1. Ba$_{2}$Mn(BO$_{3}$)$_{2}$ in No. 166: r²SCAN+U mean on site force constant (Ba) 111 N/m, mean on site force constant (Mn) 131 N/m, mean on site force constant (B) 587 N/m, mean on site force constant (O) 276 N/m